Calculated properties

According to r2SCAN+rVV10, a neutral Al atom on Si's site in hydrogen-terminated Si(001)-2×1 surface with an in-plane strain of −3.0% (computational cell spanning 2.22 nm^2) has a mean length of the Al atom's bonds to the host (in the top atomic layer) of 2.51 Å, a mean length of the Al atom's bonds to the host (in the second atomic layer) of 2.43 Å, a mean length of the Al atom's bonds to the host (in the third atomic layer (between the dimer rows)) of 2.42 Å, a mean length of the Al atom's bonds to the host (in the third atomic layer (under a dimer row)) of 2.41 Å, a mean length of the Al atom's bonds to the host (in the fourth atomic layer (between the dimer rows)) of 2.42 Å and a mean length of the Al atom's bonds to the host (in the fourth atomic layer (under a dimer row)) of 2.38 Å.
According to RPBE//rev-vdW-DF2, Ta(HI)NI3* → TaNI3* + HI* on the N-terminated ε-TaN(10-11) surface (remark: this method puts whole depositions too far uphill) has a reaction energy with each species adsorbed separately of -1.16 eV.